DFT results

M06-SX gives TlSnBi (I4mm) a near-Fermi-level density of states (DOS, window half-width ≈ 0.2 eV) of 0.474 states/eV per atom and a mean carrier speed at the Fermi energy of 11.19 10⁵ m/s. PBEsol+D3 predicts that Zn4SeSTe2 (Ama2) (remark: doubtful: it includes the strain energy of another functional's geometry) has a total energy with respect to the I-4-ordered phase of 9.072 meV atom⁻¹. rev-vdW-DF2 gives W2V2STe7 (P3m1) a near-Fermi-level density of states (DOS, window half-width ≈ 0.4 eV) of 0.478 states/eV per atom, a spin polarization around the Fermi energy of -10.16 % and a maximum local spin moment of 0.814 Bohr magnetons. PBEsol gives Al6P3AsSb2 (P3m1) (remark: without LO-TO splitting) a highest optical phonon frequency at Γ of 442 cm^-1. r2SCAN gives Ti4CdAg (Pmmn) a near-Fermi-level density of states (DOS, window half-width ≈ 0.4 eV) of 0.779 states/eV per atom, a Voigt–Reuss–Hill shear modulus of 42.37 GPa, a Young's modulus (Voigt–Reuss–Hill average) of 112.3 GPa, a νH of 0.325, an isotropic aggregate VP of 5.026 km s⁻¹ and a S-wave velocity of the polycrystalline material of 2.559 km s⁻¹. PBEsol predicts that Sr5Bi2OTe (P4/mmm) (remark: doubtful) has a mean high-frequency relative permittivity of 10.85 and a directionally averaged long-wavelength refractive index of 3.293. PBE0 predicts that Mg2SiS4 (P-3m1) has a calculated E_gap of 4.09 eV. SCAN predicts that Ge4SeTe3 (Cm) (-3.6% biaxial strain in the (001) plane) has a calculated E_gap of 0.19 eV.